[optB88-vdW] Sb2Te3 [R-3m], tetradymite structure, in tension along [0001], other stresses relaxed: true tensile stress (at 1% tensile strain) = 0.23 GPa, true tensile stress (at 2.5% tensile strain) = 0.54 GPa, true tensile stress (at 5% tensile strain) = 0.92 GPa, true tensile stress (at 7.5% tensile strain) = 1.16 GPa, true tensile stress (at 8.8% tensile strain) = 1.22 GPa, true tensile stress (at 10% tensile strain) = 1.26 GPa
[PBE0-D3(BJ)/SMD//B3LYP-D4] Si(SiH3)3-Cl + HF2⁻ (Si-Cl cleavage in water, cluster model of halogen-etched Si), associative pathway, 2 additional explicit waters, etchant concentration 1 mol/L (remark: this method missed its lab check; the change with temperature is unreliable; rough, as its top isn't a saddle): log10 of the Eyring rate per bond in s⁻¹ (80 °C, 1 mol/L of etchant) = 7.8
[HISS] a Ge dangling bond (backed by three O) with added H near the interface of GeO2 on Ge(111), 5.9 Å into the amorphous GeO2 from interface 2 (remark: one site in one model; its depth differs with its charge; a lower structure may be missing; not checked against measurements): passivation reaction energy (negative if exothermic) exchanging atoms with H2 molecules (Fermi level at mid-gap of Ge) = -1.49 eV
[HSE06] wurtzite GaN, Ga–Cd defect pair (Ga(i)–Cd(Ga)), lowest-energy configuration for each charge state (remark: not checked against measurements): transition level above valence band (+2/0) = 2.75 eV, pressure coefficient of the transition level's height above the valence band (+2/0) = 14 meV/GPa, pressure coefficient of the transition level's depth below the conduction band (+2/0) = 24 meV/GPa
[ωB97X-D3(BJ)] transition state of the gas-phase protolysis TiCpCl3 + HBr → TiCpBrCl2 + HCl, singlet reaction channel: magnitude of the imaginary frequency = 282 cm-1, total Hirshfeld charge on the first reactant's atoms = 0.00 e
[CCSD(T)//ωB97X-D3(BJ)] gas-phase dissociation TeH(NHtBu) → TeH + NHtBu (remark: not checked against measurements): bond dissociation energy at 0 K = 1.97 eV
[RPBE//r²SCAN+rVV10] Si0.5Ge0.5(100) (2×1) reconstruction with one Cl on each atom of the dimers, etch step (*Si)2SiCl2 + Cl(g) → (*Si)SiCl3 + *Si• (Cl• breaking the Si-Si back bond; once the site has reacted with 1 Cl2), before the step the site Si has bonds of 2.04 and 2.06 (to Cl) and 2.33 and 2.34 Å (to Si), 1.22 nm² slab cell (remark: not checked against measurements; includes the strain of a crowded layer; one random arrangement of the alloy; the path was followed in a higher electronic state; without the halogen atom's spin-orbit coupling): reaction energy (from the separated reactants to the product) = -1.44 eV
[DD-r²SCAN] monoclinic HfO2, interstitial W atom, total magnetic moment 1 μB for q = +3 and 0 μB for q = +2: mass-weighted displacement ΔQ between the charge states (+3/+2) = 2.59 amu^½ Å, largest displacement of an atom between the charge states (+3/+2) = 0.11 Å
[HSE06] beta-Si3N4 [P63/m], Al on Si's site next to Mg on Si's site, in its lowest form at each charge (remark: the supercell may bias an open shell's anisotropy; not checked against measurements): change in formation energy at a hydrostatic volume change of -1.5% (charge 0) = 258 meV, change in formation energy at a hydrostatic volume change of +1.5% (charge 0) = -270 meV, change in formation energy at -2% biaxial strain in the (001) plane (charge 0) = 636 meV, change in formation energy at +2% biaxial strain in the (001) plane (charge 0) = -822 meV, change in formation energy at -1% strain under uniaxial stress along [100] in the most favourable orientation (charge 0) = 38 meV, change in formation energy at +1% strain under uniaxial stress along [100] in the most favourable orientation (charge 0) = -212 meV
[RPBE] Be [P63/mmc], under uniaxial tension along [2-1-10], all other stress components relaxed (remark: not checked against measurements): engineering tensile strain at the peak stress = 13.7 %
[HISS + transition-state theory with a kT/h prefactor] an N vacancy near the interface of Si3N4 on the polar faces of Al0.25Ga0.75N, 5.9 Å into the Al0.25Ga0.75N from interface 2, the N face, (000-1), of Al0.25Ga0.75N against Si3N4, total charge +1, reaction: the N vacancy + H2 → 2 H on its cations (remark: one path at one site in one model; not checked against measurements): log10 of the zero-point-corrected reverse rate per second (at 125 °C) = -18.0, log10 of the zero-point-corrected reverse rate per second (at 400 °C) = -5.2
[RPBE//rev-vdW-DF2] CH3CHCH2 adsorbed on Ir(100) (remark: the same calculation in rev-vdW-DF2 missed its lab check on binding energies): harmonic free energy of adsorption at 10 Pa (200 °C) = 0.61 eV, harmonic free energy of adsorption at 10 Pa (300 °C) = 0.88 eV, harmonic free energy of adsorption at 10 Pa (400 °C) = 1.14 eV
[HSE06 on r²SCAN geometries] one extra Y atom in amorphous SiC:H containing 42% H, total charge +3, EF halfway between the band edges, sample mean over cells with the metal at each cell's lowest-energy site (remark: not checked against measurements; the glass is a bond-switching model; the glass settled further in some cells): solution energy (against a free Y atom) = -0.06 eV
[harmonic transition-state theory on r²SCAN+rVV10//rev-vdW-DF2] reaction Ru(cymene)(tmm)* → Ru(CH2C(CH)CH2)(cymene)* + H* on Ru(0001) precovered with 7.5 CO per nm², 1.59 nm² cell, cymene: p-cymene, tmm: trimethylenemethane (remark: the same calculation in rev-vdW-DF2 missed its lab check on clean surfaces' barriers; a lower path may have been missed; any barrier to entering the layer is left out; may be too fast, as any rise to the separated fragments isn't counted): log10 of the reaction probability per collision from the gas (300 °C, if the layer doesn't block it) = 0.0
[B2GP-PLYP-D3(BJ)//ωB97X-D3(BJ)] the gas-phase ion-pair formation e⁻ + PdF(acac) → Pd(acac)⁺ + F⁻ + e⁻, acac: acetylacetonato (remark: not checked against measurements): thermochemical threshold energy at 0 K = 7.60 eV
[one-shot HSE06 on r²SCAN+rVV10 orbitals and geometries] a free-standing (101) film of 6 cation layers cut from anatase (I41/amd) TiO2, 2×1 cell, bare, doped with 1 Mg for Ti and 1 O vacancy per 39 Å² cell, dopants in the middle layers (remark: not checked against measurements; one-shot gaps come out too wide in this compound; the k-mesh can miss a band edge): electron affinity (face with the higher vacuum level) = 4.17 eV, electron affinity (face with the lower vacuum level) = 4.10 eV, computed band gap (counting any surface states) = 4.31 eV
[LAK on r²SCAN geometries] amorphous Ga-Zn oxide (Ga:Zn = 1:2), O atom (bonded to 4 Zn; 3.63 Å from the defect) at interstitial H (charge -1; as a hydroxyl; nearest metals Ga at 2.4 Å, Ga at 2.6 Å, Zn at 2.6 Å, Zn at 2.8 Å and Zn at 3.0 Å) (remark: such values missed their lab check; a learned potential made the glass; metals trap two of the electrons, and in HSE06 such forms are almost never as stable as charge +1): quadrupole coupling C_Q of ¹⁷O = -1.26 MHz
[HSE06] bixbyite In2O3 [Ia-3], vacancy–Mo defect pair (v(In)–Mo(In)), In sites: CN = 6 to O, d_avg = 2.19 Å, and CN = 6 to O, d_avg = 2.19 Å, M = 0 μB (q = +2), 1 μB (q = +1), metastable at q = +1 (remark: one charge is never the lowest (negative U); such values missed their lab check): relaxation energy (charge +2, from the geometry of charge +1) = 1.02 eV, Huang Rhys factor (charge +2, from the geometry of charge +1) = 27, effective phonon energy (charge +2, along the +2/+1 configuration coordinate) = 34 meV, effective phonon energy (charge +1, along the +2/+1 configuration coordinate) = 33 meV
[r2SCAN] a-In–Ga–Zn–O with cation ratio In:Ga:Zn = 1:3:2, Ga atom (bonded to 4 O; 3.90 Å from the defect) at interstitial H (charge +1; as a hydroxyl; nearest metals Ga at 2.5 Å, Ga at 2.5 Å, Ga at 3.3 Å, Zn at 3.4 Å and Ga at 3.5 Å) (remark: such values missed their lab check; a learned potential made the glass; the sign means little, as η is near 1): quadrupole coupling C_Q of ⁷¹Ga = 20.1 MHz, field-gradient asymmetry η = 0.90
[HISS] fluorine incorporated in place of oxygen in an amorphous oxide of In, Ga and Zn in the atomic ratio 3:2:1, O site, d(Ga–O) = 1.86, 1.95 Å and d(In–O) = 2.15 Å in the defect-free cell (remark: a learned potential made the glass; not checked against measurements; one site in one model; a lower form exists; includes a lasting rearrangement of the glass): Fermi level, counted upwards from the conduction band minimum, at which the ion takes two electrons and parts into a neutral O vacancy and a distant ion (charge +1) = 0.72 eV
[BEEF-vdW on rev-vdW-DF2 geometries] bare Co(0001), ordered monolayer of the carboxylic acid C12H22O2 (R-COOH → RCOO* + ½ H2, R = undec-10-enyl), 3.81 molecules per nm², 1 per cell (remark: not checked against measurements; uncertain by about 0.2 μB): change in the ferromagnetic slab's spin moment on coating = 0.0 μB per molecule
[PBEsol (partly with r²SCAN force constants) + T-matrix and Boltzmann transport] ZnInGaO4 [R3m], Sb incorporated on the Zn sublattice, ordered host, 1×10²⁰ defects per cm³ in charge state +3, excluding free-carrier scattering (remark: the same calculation in r2SCAN missed its lab check on dopants that give free carriers; the defect's scattering is probably a little low; the real, disordered material conducts heat much less well): mean phonon-defect scattering rate (0.5 THz) = 0.052 ns⁻¹, mean phonon-defect scattering rate (1 THz) = 1.1 ns⁻¹, mean phonon-defect scattering rate (2 THz) = 63 ns⁻¹
[PBEsol at r²SCAN's lattice] diamond cubic Si, interstitial Mg atom, defect with full tetrahedral symmetry, q = +1 (remark: may depend on the cell's size and k-points): mean distance from Mg to 4 Si neighbours (for the defect's Mg) = 2.512 Å
[LC-ωPBE-D3(BJ)/SMD//B3LYP-D4] the aqueous cleavage of the Si-O bond of SiF3-OGa(OH)2(H2O) (a cluster model of a silicate of Ga) by water, 3 further explicit waters, in pure water, associative path (remark: this method missed its lab check; the change with temperature is unreliable; the metal has fewer neighbors than in many solids, so may react far more easily than its film; the metal may hold too few waters; forms with a further bridge, which can be much lower, were left out): log10 of the Eyring rate per bond in s⁻¹ (80 °C, in pure water) = 6.6, log10 of the Eyring rate per bond in s⁻¹ (160 °C, in pure water) = 7.0
[optB88-vdW//rev-vdW-DF2] Si2H6/NbSi2(10-12) (Si termination, N(CH3)2 precoverage 3.9 nm⁻²), slab area 1.53 × 10⁻¹⁴ cm² per cell (remark: the same calculation in rev-vdW-DF2 missed its lab check on clean surfaces; the layer rearranges into a higher form than its reference, and a lower one may exist; an adsorbed state may be short-lived): adsorption energy (negative if bound) = -0.22 eV
[LAK on r²SCAN geometries] a-In–Ga–Zn–O with cation ratio In:Ga:Zn = 2:1:2, H atom (of a hydroxyl; nearest O at 0.981 and 1.97 Å; its O has Zn at 1.96 Å (which has 4 O), Zn at 2.01 Å (4 O), In at 2.28 Å (6 O)) at interstitial H (charge +1; as a hydroxyl; nearest metals Zn at 2.5 Å, Zn at 2.5 Å, Ga at 2.5 Å, In at 2.7 Å and In at 3.2 Å) (remark: such values missed their lab check, which had only other elements; a learned potential made the glass): quadrupole coupling C_Q of ²H = 0.244 MHz, field-gradient asymmetry η = 0.02
[optB88-vdW on rev-vdW-DF2 geometries] bare Pd(111) substrate, ordered monolayer of the amine C4H11N (R-NH2 → RNH2*, R = butyl), molecular coverage 5.09 nm⁻², 1 per periodic cell (remark: not checked against measurements; r2SCAN+rVV10's magnetism here may be an artefact): reaction energy per molecule (from the uncoated surface and the gas, negative if favourable) = -1.23 eV
[r2SCAN] single La impurity atom in glassy SiOₓ with x = 1.75, net charge 0, mean of per-cell minimum-energy sites (remark: this method missed its lab check; the glass is a bond-switching model): distance from La to its nearest atom = 2.15 Å
[rev-vdW-DF2 on r²SCAN+rVV10 geometries] amorphous As2Se3, one H2 molecule, at one cell's lowest site, centred 3.15 Å from the nearest atom of the undisturbed glass, closest contact H to As 3.14 Å (remark: not checked against measurements; a learned potential made the glass): solution energy (from the free gas, negative if bound) = -0.11 eV
[r2SCAN] amorphous In-Zn mixed oxide with a molar In-to-Zn ratio of 1:5, In atom (bonded to 6 O at 2.12 to 2.44 Å), defect-free quenched configuration #5 (remark: such values missed their lab check, which had only other elements; a learned potential made the glass): quadrupole coupling C_Q of ¹¹⁵In = -152 MHz, field-gradient asymmetry η = 0.50
[PBEsol on r²SCAN geometries] TaN [P-6m2], Ir migration by the vacancy mechanism, on Ta's site, paired with a vacancy of Ta (remark: the same calculation in r2SCAN missed its lab check; may not be converged with the cell's size): activation energy of diffusion at a fixed vacancy concentration = 2.43 eV
[rev-vdW-DF2//r²SCAN+rVV10] acetylacetone (enol) adsorbed on hydroxylated tetragonal SrTiO3(001), SrO-ended, with 3.3 OH that bridge two Sr and 3.3 lattice OH per nm², coverage 0.83 per nm², reacted: split into C5H7O2 (on Sr) and H (on O), 1 O-H bond opened (remark: not checked against measurements; the real surface's reconstruction is left out; the surface is metastable, as it has a lower form; other products may be lower): reactive adsorption energy from the gas (negative if exothermic) = -1.71 eV